With ωB97X-D3(BJ), we obtain for the transition state of the gas-phase ligand exchange Ir(acac)(CO)2 + SiH2Cl2 → IrCl(CO)2 + SiH2ClOC(CH3)(CHC(CH3)(O)) (singlet path, step 2 of 2; acac: acetylacetonate) a Ir-O distance (bond that the reaction breaks) of 2.10 Å, a Ir-O Mayer bond order (bond that the reaction breaks) of 0.34, a Si-Cl distance (bond that the reaction breaks) of 2.32 Å, a Si-Cl Mayer bond order (bond that the reaction breaks) of 0.67, a Ir-Cl distance (bond that the reaction forms) of 2.40 Å and a Ir-Cl Mayer bond order (bond that the reaction forms) of 0.49.

With r2SCAN+rVV10, we obtain for a C atom (in C6H18N3Ti; bonded to 3 H and N; one of 6 alike) of the adsorbed product of the step O-H* + Ti(NMe2)4 → O-Ti(NMe2)3* + HNMe2 on a-Ta₂O₅ (4.7 OH/nm²) (adsorbate coverage of 0.79 per nm²) (remark: one small patch, and a learned potential made the glass; the surface is metastable, as it has a lower form; the product may have lower forms) a shortest bond length C-H of 1.09 Å, a longest bond length C-H of 1.10 Å, a bond length C-N of 1.45 Å and a height above the adsorbate-free surface's top heavy atom of 1.7 Å.

Calculations on interstitial O in amorphous In-Ga-Zn oxide (In:Ga:Zn = 3:1:1) (at a site where it rests at charge 0 as a peroxide ion, with O bonded to Zn at 1.97 Å, Ga at 2.04 Å, and O bonded to In at 2.09 Å, In at 2.19 Å) with DFT (r2SCAN) (remark: a learned potential made the glass; not checked against measurements, and a related check on crystals missed; a single hole may be bound too weakly; one site in one model) yield an effective correlation energy U of -1.02 eV.

With ωB97M-V/C-PCM//B3LYP-D4, we obtain for the aqueous cleavage of the Si-N bond of SiH(OH)2-NHSiH3 (a cluster model of silicon nitride) by H3PO4 (3 further explicit waters, etchant at 1 mol/L, associative path) (remark: this method missed its lab check) a Gibbs energy of the reactant complex relative to the separated reactants (25 °C) of 28.0 kJ/mol, a Gibbs energy of the first transition state relative to the separated reactants (Si-O forms and H transfer, 25 °C) of 49.8 kJ/mol, a Gibbs energy of the intermediate relative to the separated reactants (adduct, 25 °C) of -0.6 kJ/mol, a Gibbs energy of the second transition state relative to the separated reactants (Si-N breaks, 25 °C) of 4.0 kJ/mol and a Gibbs energy of the product complex relative to the separated reactants (25 °C) of -38.8 kJ/mol.